First-principles data

* surface reaction SiH$_{3}$N(C(CH$_{3}$)(NCH$_{3}$))(CH$_{3}$)(ads) → Me-amd(ads) + SiH$_{3}$(ads) on Cu(111), Me-amd: N,N'-dimethylacetamidinate: r2SCAN+rVV10//rev-vdW-DF2 (remark: the same calculation in rev-vdW-DF2 missed its lab check; it probably has a faster way to split) activation energy (E$_{a}$) relative to the adsorbed reactant state 0.43 eV, apparent activation barrier, referenced to the gas-phase reactant -1.05 eV
* cyclo[CCCCH(O)CH]_ad → CCHCH(O)CC_ad on the (10-15) surface of Ru: r2SCAN+rVV10//rev-vdW-DF2 (remark: the same calculation in rev-vdW-DF2 missed its lab check) activation energy (E$_{a}$) relative to the adsorbed reactant state 0.70 eV
* surface dissociation step SiH$_{3}$Cl* + * → SiH$_{2}$Cl* + H* on Co/Si-terminated CoSi$_{2}$(110): RPBE//rev-vdW-DF2 (remark: it probably has a faster way to split; the saddle is mainly another motion than the bond's breaking; the reactant is unbound in this method, so this means little) activation energy (E$_{a}$) relative to the adsorbed reactant state 0.05 eV
* Al(CH$_{3}$)$_{2}$ClI(ads) → Al(CH$_{3}$)ClI(ads) + CH$_{3}$(ads) on Al$_{3}$Ta(110) with Al termination: optB88-vdW//rev-vdW-DF2 (remark: the same calculation in rev-vdW-DF2 missed its lab check; the barrier may be too low, as DFT didn't follow the whole path) activation energy (E$_{a}$) relative to the adsorbed reactant state 0.99 eV
* the reaction BHN(C(CH3)(NCH3))(CH3)* → BN(C(CH3)(NCH3))(CH3)* + H* on Ni(111): optB88-vdW//rev-vdW-DF2 (remark: the same calculation in rev-vdW-DF2 missed its lab check) activation energy (E$_{a}$) relative to the adsorbed reactant state 0.10 eV
* the reaction Al(CH3CH(CH2)CH3)2(acac)* → Al(CH3CH(CH2)CH3)(acac)* + CH3CH(CH2)CH3* on Al/Ni-terminated NiAl(110), acac: acetylacetonate: r2SCAN+rVV10//rev-vdW-DF2 (remark: the same calculation in rev-vdW-DF2 missed its lab check) activation energy (E$_{a}$) relative to the adsorbed reactant state 0.80 eV, apparent activation barrier, referenced to the gas-phase reactant -0.66 eV
* CCCC(a) → 2 C2(a) over Rh(211): r2SCAN+rVV10//rev-vdW-DF2 (remark: the same calculation in rev-vdW-DF2 missed its lab check; the slab's lower magnetic state isn't used) activation energy (E$_{a}$) relative to the adsorbed reactant state 0.70 eV
* the reaction Ta(CH3O)4* → Ta(CH3O)3* + CH3O* on Si-terminated TaSi2(10-12): r2SCAN+rVV10//rev-vdW-DF2 (remark: the same calculation in rev-vdW-DF2 missed its lab check) activation energy (E$_{a}$) relative to the adsorbed reactant state 0.72 eV
* reaction cyclo[CCCHCHCH]* → CHCHCHCC* on Ni-terminated δ-Ni2Si(100) (axes b < a < c): r2SCAN+rVV10//rev-vdW-DF2 (remark: the same calculation in rev-vdW-DF2 missed its lab check) activation energy (E$_{a}$) relative to the adsorbed reactant state 1.32 eV
* surface reaction MoHO$_{2}$I_ads → MoO$_{2}$I_ads + H_ads on single-crystal Mo(110): r2SCAN+rVV10//rev-vdW-DF2 (remark: the same calculation in rev-vdW-DF2 missed its lab check) activation energy (E$_{a}$) relative to the adsorbed reactant state 0.41 eV
* reaction Ti(Cp)* → Ti* + (Cp)* on N/Ti-terminated TiN(100): RPBE//rev-vdW-DF2 (remark: the saddle has no imaginary mode on a rigid slab; the top lies below the separated reactants or products) activation energy (E$_{a}$) relative to the adsorbed reactant state 2.38 eV
* reaction dmap* → CH3N(CH3)CH2C(CH3)O* + H* on Si-terminated NiSi2(111), dmap: 1-dimethylamino-2-propoxide: optB88-vdW//rev-vdW-DF2 (remark: the same calculation in rev-vdW-DF2 missed its lab check; the barrier may be too low, as DFT didn't follow the whole path) activation energy (E$_{a}$) relative to the adsorbed reactant state 1.58 eV
* the reaction (CH3)3CNH2* → (CH3)3CNH* + H* on Mo/Si-terminated tetragonal MoSi2(110): r2SCAN+rVV10//rev-vdW-DF2 (remark: the same calculation in rev-vdW-DF2 missed its lab check) activation energy (E$_{a}$) relative to the adsorbed reactant state 1.46 eV, apparent activation barrier, referenced to the gas-phase reactant 0.04 eV
* the reaction CH3CH(CH3)NC(CH3)(O)NC(CH3)CH3* → CH3CH(CH3)NC(CH3)O* + CH3C(CH3)N* on Co(0001): r2SCAN+rVV10//rev-vdW-DF2 (remark: the same calculation in rev-vdW-DF2 missed its lab check) activation energy (E$_{a}$) relative to the adsorbed reactant state 0.06 eV
* I atom transfer from adsorbed SiBr$_{3}$I to the Si-terminated Mo$_{3}$Si(110) surface, leaving SiBr$_{3}$*: RPBE//rev-vdW-DF2 (remark: DFT didn't follow the whole path; the reactant is unbound in this method, so this means little) activation energy (E$_{a}$) relative to the adsorbed reactant state 0.08 eV
* surface reaction IrF$_{6}$_ads → IrF$_{5}$_ads + F_ads on Ir(111) with 5.8 × 10¹⁴ cm⁻² of preadsorbed NH, surface cell area 1.03 nm²: r2SCAN+rVV10//rev-vdW-DF2 (remark: the same calculation in rev-vdW-DF2 missed its lab check on clean surfaces' barriers; the layer rearranges into a higher form than its reference, and a lower one may exist) activation energy (E$_{a}$) relative to the adsorbed reactant state 0.52 eV, apparent activation barrier, referenced to the gas-phase reactant -3.42 eV, transition-state energy relative to that on the clean surface, both referenced to the gas phase -0.67 eV
* surface dissociation step SiH$_{2}$Cl$_{2}$* + * → SiH$_{2}$Cl* + Cl* on Co/Si-terminated CoSi(100): r2SCAN+rVV10//rev-vdW-DF2 (remark: the same calculation in rev-vdW-DF2 missed its lab check; it probably has a faster way to split; the slab's lower magnetic state isn't used) activation energy (E$_{a}$) relative to the adsorbed reactant state 0.46 eV, apparent activation barrier, referenced to the gas-phase reactant -1.42 eV
* Al(C$_{2}$H$_{5}$)Br(ads) → AlBr(ads) + C$_{2}$H$_{5}$(ads) on mixed-terminated (Al/Sc) Al$_{3}$Sc(111): optB88-vdW//rev-vdW-DF2 (remark: the same calculation in rev-vdW-DF2 missed its lab check) activation energy (E$_{a}$) relative to the adsorbed reactant state 1.14 eV
* hydrogen loss from adsorbed SiHCl$_{2}$ (SiHCl$_{2}$* → SiCl$_{2}$* + H*) on the Si/Ti-terminated C54-TiSi$_{2}$(131) slab with bulk axes a < b < c: rev-vdW-DF2 (remark: this method missed its lab check; the barrier may be too low, as DFT didn't follow the whole path) activation energy (E$_{a}$) relative to the adsorbed reactant state 0.69 eV
* H atom transfer from adsorbed CCHC to the Al-terminated Al$_{3}$Ti(110) surface, leaving CCC*: RPBE//rev-vdW-DF2 activation energy (E$_{a}$) relative to the adsorbed reactant state 1.50 eV
* the reaction CCNH* → CCN* + H* on Ni/Si-terminated NiSi(111): optB88-vdW//rev-vdW-DF2 (remark: the same calculation in rev-vdW-DF2 missed its lab check) activation energy (E$_{a}$) relative to the adsorbed reactant state 1.38 eV
* the reaction CF3* → CF2* + F* on W(110): optB88-vdW//rev-vdW-DF2 (remark: the same calculation in rev-vdW-DF2 missed its lab check; further bonds break past the saddle) activation energy (E$_{a}$) relative to the adsorbed reactant state 0.02 eV
* reaction AlH3(N(CH3)3)* → AlH2(N(CH3)3)* + H* on Al-terminated RuAl(100) precovered with 2.5 acac per nm², 1.61 nm² cell, acac: acetylacetonate: optB88-vdW//rev-vdW-DF2 (remark: the same calculation in rev-vdW-DF2 missed its lab check on clean surfaces' barriers) activation energy (E$_{a}$) relative to the adsorbed reactant state 1.05 eV, apparent activation barrier, referenced to the gas-phase reactant -0.82 eV
* reaction C2* → 2 C* on Al-terminated γ-TiAl(110): rev-vdW-DF2 (remark: this method missed its lab check; the saddle has no imaginary mode on a rigid slab; the surface itself rearranges; the barrier may be too low, as DFT didn't follow the whole path) activation energy (E$_{a}$) relative to the adsorbed reactant state 0.94 eV